crystal  case  theory  remark  ε(0/-1) − E$_{VBM}$, 4H-SiC [eV]
Si3≡C• dangling bond near the SiO$_{2}$/4H-SiC polar-face interfaces, model 4  0.9 Å from the SiO$_{2}$/4H-SiC(000-1) C-face interface (interface 2), on the 4H-SiC side  HSE06  one site in one model; this method failed its lab check  1.70